Q: What does LDA give for a neutral Se-on-Si antisite in a sheet of SiSbSe3 (30-atom cell) (remark: doubtful)?
A: The EA is 4.5 eV.

Task: estimate the r²SCAN result for the Ag₂TeI₄(100) surface [I4/m] (8.0 Å film).
Answer: EA 4.7 eV

Task: estimate the GGA-PBEsol result for the (100) surface of Ta2AlO6 [P42/mnm] (9.3 Å film).
Answer: EA 4.2 eV

Task: estimate the r²SCAN result for a 2D form of Sn₃MgO₄ [C2/m] (1 layer).
Answer: EA 2.7 eV

Q: What does HSE give for a (112̄0) surface slab of HfMgAs₂ (about 8 Å thick (on the ordered crystal's own axes), with P for the outermost As)?
A: The EA is 3.9 eV.

Q: What does GGA-PBEsol give for the CdSiN₂(110) surface [I4̄2d] (10.1 Å film)?
A: The EA is 4.2 eV.

Task: estimate the LDA result for the AgNaF₂(100) surface [C2/m] (8.2 Å film).
Answer: EA 4.2 eV

Q: What does r²SCAN give for the AlGa₅N₃Sb₃(010) surface [Cm] (16.7 Å film)?
A: The EA is 4.0 eV.